aluminum arsenide (No. 216), pulled along [111] under a steady isostatic pressure of 8 GPa, otherwise free to deform, stress and strain zeroed after pressurization | HSE06 on r2SCAN geometries (remark: not checked against measurements) | ideal strength in tension, estimated at the strain where the r2SCAN stress peaks 24.8 GPa
TiC (Fm-3m), interstitial S, S takes a site of C and pushes that atom out, under 1 bar each of H2S and H2, if no compound forms | RPBE on rescaled r2SCAN geometries (remark: not checked against measurements; the lowest interstitial has a host atom off its site, which may take a high barrier to reach; in the undisturbed crystal it would dissolve less, bind to vacancies much more strongly and perhaps move faster) | log₁₀ ceq (dissolved S atoms per host atom, T = 100 °C) -46.6 | log₁₀ ceq (dissolved S atoms per host atom, T = 400 °C) -26.6 | log₁₀ ceq (dissolved S atoms per host atom, T = 800 °C) -17.2